Calculated properties

We ran PBE on an isolated sheet of molybdenum diselenide (MoSe2) and found that its valence band maximum below the vacuum level is 5.32 eV.